Simulation summary

| compound | case | functional | remark | result |
|---|---|---|---|---|
| bare GaAs(110) | reaction Zn(CH3)2(g) → ZnCH3* + CH3* (dissociative adsorption; ZnCH3 goes to the As atom and CH3 to the Ga atom) at two top atoms that face each other across a trough (bare Ga and bare As), periodic surface cell, 1.35 nm² | RPBE//r²SCAN+rVV10 | r2SCAN+rVV10 missed its lab check on barriers | E$_a$ (relative to the adsorbed state) 0.09 eV; transition state energy with respect to the isolated reactants 0.33 eV; E$_a$,rev 0.30 eV; overall kinetic barrier (largest cumulative energy climb between any state and a later one) 0.33 eV |
| α-cristobalite SiO2(101) with 4.9 single silanols per nm² | reaction O-WCl4* + H2S → O-WCl3(SH)* + HCl (co-reactant's ligand exchange; following O-H* + WCl5 → O-WCl4* + HCl; the grafted W is bonded to one O and one OH of the surface), 1.63 nm² cell | rev-vdW-DF2//r²SCAN+rVV10 | r2SCAN+rVV10 missed its lab check on barriers; the saddle may be that of another motion | E$_a$ (relative to the adsorbed state) 0.75 eV; transition state energy with respect to the isolated reactants -0.08 eV; reverse barrier from the adsorbed products 0.02 eV; overall barrier height, largest energy difference between any state and a later, higher one, counting desorption 0.85 eV |
| H-terminated Si(111) (one H per surface Si atom) | etch step (*Si)SiI3 + HF(g) → *SiH + SiI3F(g) (HF breaking the last Si-Si back bond), supercell cross-section 1.15 nm² | HSE06-D3(BJ)//r²SCAN+rVV10 | r2SCAN+rVV10 missed its lab check on barriers; a lower path may exist | forward barrier from the adsorbed state 2.25 eV; barrier height relative to the separated reactants 2.04 eV; reverse barrier from the adsorbed products 2.87 eV |
| Re(0001) + 3.8 F nm⁻² (terrace) | etch step *ReF4 + *F → ReF5(g) (the Re is an adatom, and takes F from the terrace), 1.05 nm^2 surface supercell | rev-vdW-DF2//r²SCAN+rVV10 | not checked against measurements | barrier height 0.88 eV; reverse barrier from the adsorbed products 0.03 eV |
| TiN(111), with a full layer of O in the places of the next N, and H on one O in three | reaction O-H* + TiCl4 → O-TiCl3* + HCl (first ligand exchange), periodic surface cell, 0.93 nm² | RPBE//r²SCAN+rVV10 | r2SCAN+rVV10 missed its lab check on barriers; a structure isn't fully relaxed | E$_a$ (relative to the adsorbed state) 0.37 eV; transition state energy with respect to the isolated reactants 0.97 eV; reverse barrier from the adsorbed products 0.50 eV; overall barrier height, largest energy difference between any state and a later, higher one, counting desorption 0.97 eV |
| bare GaN(10-10) | etch step *GaCl + Cl2(g) → *GaCl-Cl + Cl (on 1 N), where Cl is shared with Ga (Cl2 splitting its Cl-Cl bond; once the site has reacted with 1 Cl2), 0.99 nm² cell | r²SCAN+rVV10 | not checked against measurements; a barrierless path may exist; a higher saddle may lie on the way; a lower path may exist; the saddle covers only a later part of the step | activation barrier from the start of the path 0.57 eV; TS energy relative to separated reactants -2.38 eV |
| (110)-oriented rutile TiO$_2$ whose chlorinated surface holds 2.6 terminal and 2.6 bridging Cl ligands per square nanometre | etch step *TiCl + HF(g) → *TiCl-F + H (on 1 O) (HF splitting its H-F bond), 1.15 nm^2 surface supercell | ωB97M-V//r²SCAN+rVV10 | not checked against measurements; a barrierless path may exist; a higher saddle may lie on the way; includes the strain of a crowded layer; sensitive to the slab's thickness; the saddle covers only a later part of the step; the saddle may be that of another motion | activation energy E$_a$, referenced to the adsorbed state 0.27 eV; TS energy relative to separated reactants -0.63 eV |
| bare InP(110) | reaction As (adatom) + P (top layer) → As (top layer) + P (adatom) (an adatom's exchange into the top layer), periodic surface cell, 1.47 nm² | r²SCAN+rVV10 | not checked against measurements | forward activation energy 0.68 eV; E$_a$,rev 0.55 eV |
| bare InAs(111)B-(2×2) | reaction GaCl3(g) → GaCl2* + Cl* (dissociative adsorption) at two atoms of one trimer (bare As and bare As), periodic surface cell, 1.92 nm² | rev-vdW-DF2//r²SCAN+rVV10 | r2SCAN+rVV10 missed its lab check on barriers | E$_a$ (relative to the adsorbed state) 1.18 eV; transition state energy with respect to the isolated reactants 0.29 eV; E$_a$,rev 0.71 eV |
| H-terminated Ge(111) (one H per surface Ge atom) | etch step (*Ge)SiH2F + HF(g) + H2O(g) → *GeH + H2O(g) + SiH2F2(g) (HF breaking the last Si-Ge back bond, with H2O as the proton's relay), supercell cross-section 1.25 nm² | HSE06-D3(BJ)//r²SCAN+rVV10 | r2SCAN+rVV10 missed its lab check on barriers | forward barrier from the adsorbed state 0.78 eV; barrier height relative to the separated reactants 0.07 eV; reverse barrier from the adsorbed products 1.48 eV |
| β-Si3N4(0001) with 6.0 NH2 and 6.0 NH per nm² | etch step (*N)2Si(OH)2 + H2O(g) + H2O(g) → (*N)Si(OH)3 + *NH + H2O(g) (H2O breaking the Si-N back bond, with a second H2O as the proton's relay; once the site has reacted with 1 H2O; the site also has a dative bond to *NH2), 1.50 nm² cell | rev-vdW-DF2//r²SCAN+rVV10 | r2SCAN+rVV10 missed its lab check on barriers; a higher saddle may lie on the way; a lower path may exist; includes the relief of any strain from the step before; other bonds change too | barrier height referenced to an intermediate 2.12 eV; barrier height relative to the separated reactants 0.90 eV; reverse barrier from the adsorbed products 2.61 eV |
| Si$_{0.5}$Ge$_{0.5}$ (100) (2x1, H termination, 1 H/dimer atom) | reaction Si-H* + AlCl3 → Si-AlCl2* + HCl (ligand exchange on a hydrogen-ended surface), periodic surface cell, 1.22 nm² | r²SCAN+rVV10 | not checked against measurements; one random arrangement of the alloy | E$_a$ (relative to the adsorbed state) 1.46 eV; transition state energy with respect to the isolated reactants 0.69 eV; reverse barrier from the adsorbed products 0.29 eV; overall barrier height, largest energy difference between any state and a later, higher one, counting desorption 1.74 eV |
| OH-terminated 4H-SiC(0001) with one OH per surface Si | reaction O-H* + ZnEt2 → O-ZnEt* + C2H6 (first ligand exchange), slab area 0.98 nm² per cell | rev-vdW-DF2//r²SCAN+rVV10 | r2SCAN+rVV10 missed its lab check on barriers; on the hexagonally stacked one of this polytype's two terraces | forward barrier from the adsorbed state 0.61 eV; E$_{TS}$ relative to the separated reactants 0.19 eV; reverse barrier from the adsorbed products 1.98 eV; largest energy rise from any state to any later state along the reaction coordinate, including product desorption 0.61 eV |
| bare InN(10$\bar{1}$0) | reaction AlCl3(g) → AlCl2* + Cl* (dissociative adsorption; AlCl2 goes to the N atom and Cl to the In atom) at two bonded surface atoms (bare In and bare N), periodic surface cell, 1.61 nm² | RPBE//r²SCAN+rVV10 | r2SCAN+rVV10 missed its lab check on barriers; the saddle may be that of another motion | E$_a$ (relative to the adsorbed state) 0.46 eV; transition state energy with respect to the isolated reactants -1.93 eV; E$_a$,rev 0.78 eV |
| bare ($\bar{1}$11) surface of monoclinic HfO$_2$ | reaction AlCl3 → AlCl2* + Cl* (dissociative adsorption), slab area 1.31 nm² per cell | r²SCAN+rVV10 | this method missed its lab check on barriers; a higher saddle may lie on the way; the saddle covers only a later part of the step | forward barrier from the adsorbed state 0.45 eV; E$_{TS}$ relative to the separated reactants -3.19 eV |
| (100) surface of β-ZrF$_4$ | ligand transfer F* + CH3COCl → Cl* + CH3COF, which hands Cl to a top Zr atom (originally bonded to 6 F), 1.54 nm^2 surface supercell | RPBE//r²SCAN+rVV10 | r2SCAN+rVV10 missed its lab check on barriers; a higher saddle may lie on the way; a lower path may exist | activation energy E$_a$, referenced to the adsorbed state 0.74 eV; TS energy relative to separated reactants 0.76 eV; reverse barrier from the adsorbed products 0.03 eV; maximum energy climb along the path through desorption, from any state to a later one 0.76 eV |